DFT results

HSE06 ΔSCF on r2SCAN+rVV10 geometries predicts that an N atom (in a molecule with no bond to the surface; bonded to H, C and N; donating an H bond to O) of intact adsorbed 1,2,4-triazole on a-SiO$_{2}$ with OH coverage of 4.1 nm⁻² (coverage 0.69 per nm²) (remark: not checked against measurements; one small patch, and a learned potential made the glass; the surface is metastable, as it has a lower form) has a core-level N 1s binding-energy shift (relative to N bonded to H, C and N in gaseous triazole) of -0.23 eV.